With rVV10, we obtain for trigonal V3MoS5Se3 in P3m1, No. 156 (on the lattice of W3MoS5Se3) (remark: without LO-TO splitting) a maximum zone-center phonon frequency (no LO-TO splitting) of 429 cm-1.
Calculations on tetragonal Ca2LaInN in P4/mmm, No. 123 with HISS (remark: without LO-TO splitting) yield a maximum zone-center phonon frequency (no LO-TO splitting) of 244 cm-1.
With rVV10, we obtain for monoclinic ordered Zr0.5Ti0.5Se2 in P2/m, No. 10 (remark: without LO-TO splitting) a maximum zone-center phonon frequency (no LO-TO splitting) of 264 cm-1.
With MACE-MPA-0 (machine-learned potential), we obtain for orthorhombic LaRhPt in Imma, No. 74 (remark: without LO-TO splitting) a maximum zone-center phonon frequency (no LO-TO splitting) of 201 cm-1.
With PBEsol, we obtain for W5Ta4 in C2/m (on the lattice of W5Mo4) (remark: without LO-TO splitting) a maximum zone-center phonon frequency (no LO-TO splitting) of 229 cm-1.
Calculations on stannite-type Ag2ZnGeS4 with PET-OMat-S (machine-learned potential) (remark: without LO-TO splitting) yield a maximum zone-center phonon frequency (no LO-TO splitting) of 350 cm-1.
With r2SCAN, we obtain for Ta2CrCu in Fm-3m (remark: without LO-TO splitting) a maximum zone-center phonon frequency (no LO-TO splitting) of 250 cm-1.
Calculations on Na2MoBr6 in R-3 (-1.5% uniaxial strain along [11-20]) with r2SCAN+rVV10 (remark: without LO-TO splitting) yield a maximum zone-center phonon frequency (no LO-TO splitting) of 226 cm-1.
Calculations on rhombohedral Ga4Al3P7 in R3m, No. 160 with r2SCAN (remark: without LO-TO splitting) yield a maximum zone-center phonon frequency (no LO-TO splitting) of 473 cm-1.
Calculations on tetragonal Ag2CdSe4 in I41/a, No. 88 (at 2 GPa) with PBEsol (remark: doubtful: the cell's symmetry or starting geometry may have kept it from a lower structure; without LO-TO splitting) yield a maximum zone-center phonon frequency (no LO-TO splitting) of 249 cm-1.
Calculations on SrPtAs2O8 in C2/m with SevenNet-l3i5+D3(BJ) (machine-learned potential) (remark: without LO-TO splitting) yield a maximum zone-center phonon frequency (no LO-TO splitting) of 886 cm-1.
Calculations on tetragonal NiRh2Ga3 in P4/mmm, No. 123 with HSE06 (remark: without LO-TO splitting) yield a maximum zone-center phonon frequency (no LO-TO splitting) of 253 cm-1.
With r2SCAN, we obtain for tetragonal HfPtNi2 in P4/mmm, No. 123 (remark: without LO-TO splitting) a maximum zone-center phonon frequency (no LO-TO splitting) of 230 cm-1.
Calculations on rhombohedral ScAl2CNO in R-3m, No. 166 with PBEsol (remark: without LO-TO splitting) yield a maximum zone-center phonon frequency (no LO-TO splitting) of 745 cm-1.
With PBEsol, we obtain for Mg2Hg2SeTe3 in P3m1 (on the lattice of Cd2Hg2SeTe3) (remark: without LO-TO splitting) a maximum zone-center phonon frequency (no LO-TO splitting) of 263 cm-1.
Calculations on Ti5Mo3 in Cmmm with SevenNet-0 (machine-learned potential) (remark: without LO-TO splitting) yield a maximum zone-center phonon frequency (no LO-TO splitting) of 218 cm-1.
With r2SCAN, we obtain for tetragonal Fr2AsCl5 in I4mm, No. 107 (+1.5% biaxial strain in the (001) plane) (remark: without LO-TO splitting) a maximum zone-center phonon frequency (no LO-TO splitting) of 366 cm-1.
With r2SCAN, we obtain for In4As3Sb in R3m (remark: without LO-TO splitting) a maximum zone-center phonon frequency (no LO-TO splitting) of 219 cm-1.
Calculations on CsRbPdF4 in Pmmm with HSE06 (remark: without LO-TO splitting) yield a maximum zone-center phonon frequency (no LO-TO splitting) of 515 cm-1.
With PBEsol, we obtain for ScPtCuZn in F-43m (remark: without LO-TO splitting) a maximum zone-center phonon frequency (no LO-TO splitting) of 256 cm-1.
Calculations on rhombohedral ordered Mg0.2Cd0.2Zn0.6S in R3m, No. 160 (-1% biaxial strain in the (0001) plane) with r2SCAN (remark: without LO-TO splitting) yield a maximum zone-center phonon frequency (no LO-TO splitting) of 404 cm-1.
Calculations on orthorhombic Sr3TaN3 in Cmcm, No. 63 with MACE-MPA-0 (machine-learned potential) (remark: without LO-TO splitting) yield a maximum zone-center phonon frequency (no LO-TO splitting) of 711 cm-1.
With r2SCAN, we obtain for tetragonal MgGaP in P4/nmm, No. 129 (remark: without LO-TO splitting) a maximum zone-center phonon frequency (no LO-TO splitting) of 364 cm-1.
With MACE-MPA-0 (machine-learned potential), we obtain for Ta2Nb2AsN3 in Pmm2 (-1.6% biaxial strain in the (001) plane) (remark: doubtful: it relaxed to a cell whose proportions differ from the given one's by over 8%; without LO-TO splitting) a maximum zone-center phonon frequency (no LO-TO splitting) of 456 cm-1.